Relaxed structures from a DFT study of In at the coincidence interface of Mo(110) with Si-terminated 3C-SiC(111)

They can include metastable forms and reference structures, such as a clean host or a free molecule. Learned potentials proposed many of the starting structures, and made any amorphous part.

A slab (C40InMo69Si40, net moment 9.8 μB), relaxed in r2SCAN with the first 32 atoms held:
150
Lattice="-2.7286 7.7175 0 -10.9142 0 0 0 0 34.14" pbc="T T F"
Si -5.492 0.038 13.994
Si -0.035 0.038 13.994
Si -10.912 3.148 14.042
Si -5.455 3.148 14.042
Si -8.202 4.701 14.045
Si -2.745 4.701 14.045
Si -10.917 6.227 13.978
Si -5.46 6.227 13.978
Si -8.182 1.572 14.055
Si -2.725 1.572 14.055
C -7.278 0.025 14.513
C -1.821 0.025 14.513
C -10.006 4.699 14.537
C -4.549 4.699 14.537
C -12.711 6.24 14.628
C -7.254 6.24 14.628
C -7.26 3.145 14.731
C -1.803 3.145 14.731
C -10.028 1.592 14.758
C -4.571 1.592 14.758
Mo -12.339 5.031 16.548
Mo -6.882 5.031 16.548
Mo -11.343 2.441 16.65
Mo -8.581 2.448 16.601
Mo -5.886 2.441 16.65
Mo -3.124 2.448 16.601
Mo -13.046 7.61 16.584
Mo -10.358 7.602 16.65
Mo -7.589 7.61 16.584
Mo -4.901 7.602 16.65
Mo -9.587 5.02 16.657
Mo -4.13 5.02 16.657
Si -5.509 0.048 6.498
Si -0.052 0.048 6.498
Si -8.241 1.59 6.499
Si -2.784 1.59 6.499
Si -10.969 3.135 6.499
Si -5.512 3.135 6.499
Si -8.238 4.677 6.498
Si -2.781 4.677 6.498
Si -10.966 6.221 6.497
Si -5.508 6.221 6.497
C -7.32 0.047 7.096
C -1.863 0.047 7.096
C -10.052 1.593 7.099
C -4.595 1.593 7.099
C -7.324 3.133 7.097
C -1.866 3.133 7.098
C -10.049 4.678 7.096
C -4.592 4.678 7.096
C -12.776 6.221 7.095
C -7.319 6.221 7.095
Si -7.312 0.047 8.998
Si -1.855 0.047 8.998
Si -10.045 1.594 9.001
Si -4.588 1.594 9.001
Si -7.317 3.133 8.999
Si -1.86 3.133 8.999
Si -10.041 4.678 8.998
Si -4.584 4.678 8.998
Si -12.767 6.221 8.997
Si -7.31 6.221 8.997
C -9.122 0.053 9.605
C -3.665 0.053 9.605
C -6.401 1.59 9.618
C -0.944 1.59 9.618
C -9.128 3.137 9.62
C -3.671 3.137 9.62
C -11.853 4.672 9.606
C -6.396 4.672 9.606
C -9.118 6.221 9.61
C -3.661 6.221 9.61
Si -3.655 0.05 11.498
Si -9.112 0.05 11.498
Si -6.395 1.593 11.516
Si -0.938 1.593 11.516
Si -9.121 3.14 11.52
Si -3.664 3.14 11.52
Si -11.844 4.675 11.501
Si -6.387 4.675 11.501
Si -9.115 6.217 11.507
Si -3.658 6.217 11.507
C -10.914 0.053 12.11
C -5.456 0.052 12.11
C -8.213 1.604 12.143
C -2.756 1.604 12.143
C -10.937 3.124 12.138
C -5.48 3.124 12.138
C -8.185 4.675 12.131
C -2.728 4.674 12.131
C -10.934 6.219 12.081
C -5.477 6.219 12.081
Mo -9.497 1.159 18.834
Mo -6.76 1.177 18.794
Mo -4.041 1.16 18.835
Mo -1.302 1.176 18.794
Mo -10.439 3.722 18.785
Mo -7.704 3.747 18.823
Mo -4.987 3.725 18.782
Mo -2.247 3.744 18.821
Mo -11.347 6.296 18.821
Mo -8.59 6.311 18.84
Mo -5.893 6.301 18.823
Mo -3.133 6.31 18.839
Mo -11.335 2.449 21.036
Mo -8.6 2.448 21.036
Mo -5.869 2.452 21.048
Mo -3.149 2.452 21.018
Mo -12.228 5.013 21.04
Mo -6.774 5.016 21.034
Mo -4.048 5.036 21.044
Mo -13.142 7.597 21.028
Mo -7.7 7.601 21.042
Mo -9.513 5.033 21.055
Mo -10.418 7.589 21.065
Mo -4.967 7.591 21.06
Mo -1.321 1.168 23.246
Mo -6.792 1.14 23.278
Mo -9.518 1.167 23.268
Mo -4.065 1.151 23.286
Mo -10.411 3.743 23.282
Mo -7.69 3.734 23.273
Mo -4.962 3.726 23.269
Mo -2.229 3.746 23.272
Mo -11.337 6.323 23.278
Mo -8.59 6.302 23.272
Mo -5.882 6.314 23.26
Mo -3.136 6.302 23.257
Mo -8.557 2.446 25.517
Mo -3.115 2.442 25.511
Mo -11.32 2.467 25.487
Mo -5.867 2.482 25.477
Mo -12.251 5.035 25.537
Mo -9.521 5.032 25.49
Mo -4.063 5.025 25.488
Mo -6.811 5.056 25.498
Mo -13.137 7.599 25.514
Mo -10.424 7.555 25.46
Mo -4.943 7.584 25.476
Mo -7.721 7.614 25.571
Mo -7.697 3.859 27.531
Mo -3.882 1.162 27.567
Mo -9.624 1.273 27.6
Mo -10.408 3.632 27.563
Mo -5.035 3.723 27.603
Mo -2.271 3.715 27.572
Mo -5.758 6.279 27.639
Mo -3.256 6.31 27.626
Mo -1.28 1.142 27.657
In -6.727 1.102 27.953

A slab (C40InMo69Si40, net moment 9.8 μB), relaxed in r2SCAN with the first 32 atoms held:
150
Lattice="-2.7286 7.7175 0 -10.9142 0 0 0 0 34.14" pbc="T T F"
Si -5.492 0.038 13.994
Si -0.035 0.038 13.994
Si -10.912 3.148 14.042
Si -5.455 3.148 14.042
Si -8.202 4.701 14.045
Si -2.745 4.701 14.045
Si -10.917 6.227 13.978
Si -5.46 6.227 13.978
Si -8.182 1.572 14.055
Si -2.725 1.572 14.055
C -7.278 0.025 14.513
C -1.821 0.025 14.513
C -10.006 4.699 14.537
C -4.549 4.699 14.537
C -12.711 6.24 14.628
C -7.254 6.24 14.628
C -7.26 3.145 14.731
C -1.803 3.145 14.731
C -10.028 1.592 14.758
C -4.571 1.592 14.758
Mo -12.339 5.031 16.548
Mo -6.882 5.031 16.548
Mo -11.343 2.441 16.65
Mo -8.581 2.448 16.601
Mo -5.886 2.441 16.65
Mo -3.124 2.448 16.601
Mo -13.046 7.61 16.584
Mo -10.358 7.602 16.65
Mo -7.589 7.61 16.584
Mo -4.901 7.602 16.65
Mo -9.587 5.02 16.657
Mo -4.13 5.02 16.657
Si -5.509 0.049 6.498
Si -0.052 0.049 6.498
Si -8.241 1.591 6.499
Si -2.784 1.591 6.499
Si -10.969 3.135 6.498
Si -5.512 3.135 6.498
Si -8.238 4.678 6.498
Si -2.781 4.678 6.498
Si -10.965 6.221 6.496
Si -5.508 6.221 6.496
C -7.32 0.047 7.096
C -1.863 0.047 7.096
C -10.052 1.593 7.099
C -4.595 1.593 7.099
C -7.323 3.133 7.098
C -1.866 3.133 7.098
C -10.049 4.678 7.096
C -4.592 4.678 7.096
C -12.776 6.222 7.095
C -7.319 6.222 7.095
Si -7.312 0.047 8.998
Si -1.855 0.047 8.998
Si -10.045 1.594 9.001
Si -4.588 1.594 9.001
Si -7.317 3.133 8.999
Si -1.86 3.133 8.999
Si -10.041 4.678 8.998
Si -4.584 4.678 8.998
Si -12.767 6.221 8.997
Si -7.309 6.221 8.997
C -9.122 0.054 9.605
C -3.665 0.054 9.605
C -6.401 1.59 9.618
C -0.944 1.59 9.618
C -9.128 3.137 9.62
C -3.671 3.137 9.62
C -11.852 4.672 9.606
C -6.395 4.672 9.606
C -9.118 6.221 9.61
C -3.661 6.221 9.61
Si -3.654 0.05 11.498
Si -9.112 0.05 11.498
Si -6.395 1.593 11.516
Si -0.938 1.593 11.516
Si -9.121 3.14 11.52
Si -3.664 3.14 11.52
Si -11.844 4.675 11.501
Si -6.387 4.675 11.501
Si -9.115 6.217 11.507
Si -3.658 6.217 11.507
C -10.913 0.052 12.11
C -5.456 0.052 12.11
C -8.213 1.605 12.143
C -2.756 1.604 12.143
C -10.937 3.124 12.138
C -5.48 3.124 12.138
C -8.185 4.675 12.131
C -2.728 4.674 12.131
C -10.934 6.219 12.081
C -5.477 6.219 12.081
Mo -9.496 1.16 18.832
Mo -6.762 1.178 18.791
Mo -4.043 1.161 18.837
Mo -1.304 1.177 18.791
Mo -10.445 3.726 18.786
Mo -7.709 3.745 18.819
Mo -4.989 3.727 18.785
Mo -2.252 3.747 18.821
Mo -11.348 6.3 18.825
Mo -8.593 6.313 18.837
Mo -5.894 6.299 18.828
Mo -3.134 6.314 18.84
Mo -8.607 2.448 21.029
Mo -3.146 2.449 21.015
Mo -11.337 2.453 21.032
Mo -5.878 2.454 21.04
Mo -12.234 5.016 21.045
Mo -6.787 5.025 21.034
Mo -13.16 7.595 21.028
Mo -7.706 7.603 21.043
Mo -9.514 5.035 21.053
Mo -4.058 5.028 21.052
Mo -10.427 7.585 21.057
Mo -4.971 7.592 21.066
Mo -4.969 3.732 23.241
Mo -6.793 1.149 23.284
Mo -9.522 1.168 23.275
Mo -4.072 1.156 23.278
Mo -1.337 1.162 23.257
Mo -10.424 3.745 23.272
Mo -7.7 3.738 23.272
Mo -2.238 3.743 23.275
Mo -11.337 6.323 23.275
Mo -8.61 6.306 23.282
Mo -5.89 6.309 23.252
Mo -3.143 6.308 23.266
Mo -11.327 2.44 25.491
Mo -8.617 2.445 25.477
Mo -5.896 2.452 25.486
Mo -3.158 2.469 25.497
Mo -12.223 5.037 25.527
Mo -9.539 5.028 25.509
Mo -6.818 5.016 25.47
Mo -4.087 5.058 25.506
Mo -13.131 7.58 25.513
Mo -10.409 7.6 25.524
Mo -4.977 7.601 25.493
Mo -7.686 7.574 25.553
Mo -1.376 1.088 27.62
Mo -9.607 1.226 27.597
Mo -6.799 1.321 27.565
Mo -4.072 1.326 27.584
Mo -10.417 3.595 27.568
Mo -7.61 3.719 27.591
Mo -2.237 3.734 27.568
Mo -4.937 3.787 27.59
Mo -3.121 6.238 27.56
In -6.059 6.362 28.084

A slab (C40InMo69Si40, net moment 9.8 μB), relaxed in r2SCAN with the first 32 atoms held:
150
Lattice="-2.7286 7.7175 0 -10.9142 0 0 0 0 34.14" pbc="T T F"
Si -5.492 0.038 13.994
Si -0.035 0.038 13.994
Si -10.912 3.148 14.042
Si -5.455 3.148 14.042
Si -8.202 4.701 14.045
Si -2.745 4.701 14.045
Si -10.917 6.227 13.978
Si -5.46 6.227 13.978
Si -8.182 1.572 14.055
Si -2.725 1.572 14.055
C -7.278 0.025 14.513
C -1.821 0.025 14.513
C -10.006 4.699 14.537
C -4.549 4.699 14.537
C -12.711 6.24 14.628
C -7.254 6.24 14.628
C -7.26 3.145 14.731
C -1.803 3.145 14.731
C -10.028 1.592 14.758
C -4.571 1.592 14.758
Mo -12.339 5.031 16.548
Mo -6.882 5.031 16.548
Mo -11.343 2.441 16.65
Mo -8.581 2.448 16.601
Mo -5.886 2.441 16.65
Mo -3.124 2.448 16.601
Mo -13.046 7.61 16.584
Mo -10.358 7.602 16.65
Mo -7.589 7.61 16.584
Mo -4.901 7.602 16.65
Mo -9.587 5.02 16.657
Mo -4.13 5.02 16.657
Si -5.509 0.048 6.498
Si -0.052 0.048 6.498
Si -8.241 1.59 6.499
Si -2.784 1.59 6.499
Si -10.969 3.135 6.498
Si -5.512 3.135 6.498
Si -8.239 4.677 6.498
Si -2.781 4.677 6.498
Si -10.966 6.221 6.497
Si -5.509 6.221 6.497
C -7.32 0.047 7.096
C -1.863 0.047 7.096
C -10.052 1.593 7.099
C -4.595 1.593 7.099
C -7.324 3.133 7.098
C -1.866 3.133 7.098
C -10.049 4.678 7.096
C -4.592 4.678 7.096
C -12.776 6.222 7.095
C -7.319 6.222 7.095
Si -7.312 0.047 8.998
Si -1.855 0.047 8.998
Si -10.045 1.594 9.001
Si -4.588 1.594 9.001
Si -7.317 3.133 8.999
Si -1.86 3.133 8.999
Si -10.041 4.678 8.998
Si -4.584 4.678 8.998
Si -12.767 6.221 8.997
Si -7.31 6.221 8.997
C -9.122 0.054 9.605
C -3.665 0.053 9.605
C -6.402 1.59 9.618
C -0.944 1.59 9.618
C -9.129 3.137 9.62
C -3.671 3.137 9.62
C -11.853 4.672 9.606
C -6.396 4.672 9.606
C -9.118 6.221 9.61
C -3.661 6.221 9.61
Si -9.112 0.05 11.498
Si -3.655 0.05 11.498
Si -6.395 1.593 11.516
Si -0.938 1.593 11.516
Si -9.121 3.14 11.52
Si -3.664 3.14 11.52
Si -11.844 4.675 11.501
Si -6.387 4.675 11.501
Si -9.115 6.217 11.507
Si -3.658 6.217 11.507
C -10.914 0.053 12.11
C -5.456 0.053 12.11
C -8.213 1.604 12.143
C -2.756 1.604 12.143
C -10.937 3.124 12.138
C -5.48 3.124 12.138
C -8.185 4.675 12.131
C -2.728 4.675 12.131
C -10.934 6.219 12.081
C -5.477 6.219 12.081
Mo -9.498 1.159 18.833
Mo -6.762 1.177 18.795
Mo -4.042 1.156 18.836
Mo -1.308 1.176 18.794
Mo -10.442 3.722 18.783
Mo -7.708 3.746 18.822
Mo -4.984 3.722 18.787
Mo -2.25 3.747 18.818
Mo -11.345 6.298 18.823
Mo -8.591 6.313 18.838
Mo -5.893 6.296 18.825
Mo -3.132 6.313 18.837
Mo -11.338 2.449 21.034
Mo -8.601 2.445 21.042
Mo -5.877 2.446 21.033
Mo -3.15 2.439 21.022
Mo -12.236 5.009 21.044
Mo -6.78 5.016 21.031
Mo -13.154 7.591 21.019
Mo -7.704 7.598 21.04
Mo -9.514 5.032 21.052
Mo -4.062 5.025 21.059
Mo -10.429 7.582 21.058
Mo -4.966 7.585 21.058
Mo -4.947 3.724 23.244
Mo -6.772 1.138 23.295
Mo -9.53 1.172 23.264
Mo -4.06 1.162 23.268
Mo -1.331 1.169 23.252
Mo -7.685 3.72 23.265
Mo -2.227 3.747 23.272
Mo -10.421 3.752 23.273
Mo -11.343 6.327 23.276
Mo -8.605 6.283 23.265
Mo -5.893 6.315 23.276
Mo -3.142 6.308 23.253
Mo -8.623 2.442 25.465
Mo -5.876 2.445 25.507
Mo -3.151 2.446 25.52
Mo -11.315 2.474 25.498
Mo -6.729 4.907 25.479
Mo -12.253 5.037 25.518
Mo -9.523 5.018 25.51
Mo -4.038 5.031 25.477
Mo -13.163 7.601 25.504
Mo -10.541 7.597 25.502
Mo -4.945 7.592 25.503
In -7.8 7.424 25.829
Mo -9.591 1.258 27.625
Mo -6.855 1.349 27.584
Mo -10.397 3.636 27.557
Mo -7.569 3.672 27.633
Mo -2.265 3.766 27.583
Mo -5.689 6.275 27.64
Mo -1.289 1.194 27.656
Mo -3.864 1.366 27.713
Mo -4.935 3.798 27.687
Mo -3.233 6.354 27.657

A slab (C40InMo70Si40, net moment 6.8 μB), relaxed in r2SCAN with the first 32 atoms held:
151
Lattice="-2.7286 7.7175 0 -10.9142 0 0 0 0 34.14" pbc="T T F"
Si -5.492 0.038 13.994
Si -0.035 0.038 13.994
Si -10.912 3.148 14.042
Si -5.455 3.148 14.042
Si -8.202 4.701 14.045
Si -2.745 4.701 14.045
Si -10.917 6.227 13.978
Si -5.46 6.227 13.978
Si -8.182 1.572 14.055
Si -2.725 1.572 14.055
C -7.278 0.025 14.513
C -1.821 0.025 14.513
C -10.006 4.699 14.537
C -4.549 4.699 14.537
C -12.711 6.24 14.628
C -7.254 6.24 14.628
C -7.26 3.145 14.731
C -1.803 3.145 14.731
C -10.028 1.592 14.758
C -4.571 1.592 14.758
Mo -12.339 5.031 16.548
Mo -6.882 5.031 16.548
Mo -11.343 2.441 16.65
Mo -8.581 2.448 16.601
Mo -5.886 2.441 16.65
Mo -3.124 2.448 16.601
Mo -13.046 7.61 16.584
Mo -10.358 7.602 16.65
Mo -7.589 7.61 16.584
Mo -4.901 7.602 16.65
Mo -9.587 5.02 16.657
Mo -4.13 5.02 16.657
In -10.049 1.594 4.509
Si -5.511 0.049 6.498
Si -0.045 0.058 6.489
Si -8.257 1.591 6.492
Si -2.783 1.591 6.497
Si -10.962 3.126 6.49
Si -5.514 3.136 6.498
Si -8.241 4.677 6.497
Si -2.78 4.678 6.497
Si -10.966 6.221 6.494
Si -5.509 6.223 6.497
C -1.86 0.047 7.088
C -7.322 0.05 7.087
C -4.595 1.593 7.096
C -7.326 3.131 7.09
C -1.864 3.133 7.089
C -10.05 4.678 7.091
C -4.592 4.678 7.093
C -12.777 6.223 7.089
C -7.32 6.222 7.092
C -10.054 1.593 7.175
Si -7.314 0.048 8.993
Si -1.852 0.048 8.993
Si -10.045 1.594 9.029
Si -4.587 1.594 9
Si -7.319 3.132 8.995
Si -1.858 3.133 8.994
Si -10.042 4.677 8.994
Si -4.584 4.678 8.996
Si -12.766 6.223 8.992
Si -7.311 6.222 8.995
C -9.12 0.05 9.613
C -3.664 0.054 9.602
C -6.402 1.591 9.616
C -0.949 1.59 9.627
C -9.127 3.141 9.629
C -3.67 3.137 9.617
C -11.853 4.672 9.603
C -6.396 4.672 9.603
C -9.119 6.222 9.607
C -3.661 6.221 9.607
Si -9.11 0.047 11.501
Si -3.655 0.05 11.496
Si -6.395 1.594 11.514
Si -0.941 1.593 11.519
Si -9.119 3.143 11.523
Si -3.664 3.14 11.518
Si -11.844 4.674 11.499
Si -6.387 4.675 11.499
Si -9.115 6.217 11.505
Si -3.657 6.218 11.505
C -10.914 0.052 12.112
C -5.457 0.053 12.11
C -8.213 1.605 12.144
C -2.758 1.605 12.145
C -10.937 3.124 12.14
C -5.48 3.124 12.138
C -8.184 4.677 12.133
C -2.728 4.675 12.13
C -10.933 6.217 12.084
C -5.476 6.22 12.081
Mo -9.496 1.159 18.832
Mo -6.761 1.177 18.795
Mo -4.041 1.158 18.834
Mo -1.302 1.175 18.792
Mo -10.441 3.724 18.786
Mo -7.706 3.744 18.82
Mo -4.986 3.725 18.783
Mo -2.249 3.744 18.821
Mo -11.346 6.298 18.824
Mo -8.592 6.311 18.837
Mo -5.892 6.298 18.827
Mo -3.131 6.311 18.839
Mo -11.334 2.448 21.037
Mo -8.604 2.447 21.036
Mo -5.872 2.448 21.038
Mo -3.147 2.448 21.014
Mo -12.229 5.013 21.046
Mo -6.782 5.019 21.03
Mo -13.149 7.59 21.026
Mo -7.702 7.597 21.042
Mo -9.512 5.033 21.053
Mo -4.053 5.025 21.052
Mo -10.423 7.582 21.06
Mo -4.968 7.589 21.059
Mo -1.327 1.162 23.25
Mo -6.786 1.144 23.275
Mo -9.514 1.161 23.275
Mo -4.065 1.151 23.276
Mo -10.419 3.747 23.279
Mo -7.694 3.732 23.274
Mo -4.964 3.728 23.254
Mo -2.229 3.741 23.274
Mo -11.332 6.314 23.285
Mo -8.603 6.294 23.287
Mo -5.882 6.308 23.254
Mo -3.139 6.301 23.256
Mo -8.603 2.445 25.471
Mo -5.891 2.439 25.495
Mo -3.146 2.445 25.511
Mo -11.316 2.452 25.494
Mo -12.246 5.029 25.541
Mo -9.524 5.023 25.523
Mo -6.797 5.023 25.505
Mo -4.064 5.021 25.479
Mo -13.139 7.584 25.504
Mo -10.412 7.585 25.523
Mo -7.691 7.578 25.541
Mo -4.957 7.586 25.48
Mo -1.294 1.114 27.631
Mo -9.601 1.22 27.611
Mo -4.001 1.178 27.568
Mo -6.818 1.29 27.571
Mo -10.394 3.596 27.569
Mo -7.605 3.666 27.613
Mo -2.291 3.71 27.568
Mo -5.003 3.773 27.63
Mo -5.765 6.281 27.634
Mo -3.258 6.325 27.632
